{"compound": "atomic Cl adsorbed on Mo(110) precovered with 14.3 Si per nm²", "system": "1.12 nm² cell", "method": "optB88-vdW//rev-vdW-DF2", "remark": "the same calculation in rev-vdW-DF2 missed its lab check on clean surfaces", "adsorption energy, with more negative values meaning stronger binding [eV]": -3.30, "adsorption energy difference from the bare surface (positive if weaker) [eV]": 1.07}